We ran HSE06 on r2SCAN geometries on B on Si's site at the C core of the Frank partial of vacancy type in SiC (P63mc) (4H polytype, Burgers vector 1/4[0001], line along ⟨11-20⟩, fault plane (0001), lowest core structure found, one defect per 12.3 Å of line) (remark: the same calculation in r2SCAN missed its lab check in Si) and found that its defect–dislocation interaction energy at EF = Eg/2 above the VBM, attraction counted as positive, charge 0 at the core and -1 in bulk is 1.56 eV, its dislocation binding energy of the defect with charge 0, positive if attractive is 2.98 eV and its dislocation binding energy of the defect with charge -1, positive if attractive is 1.03 eV.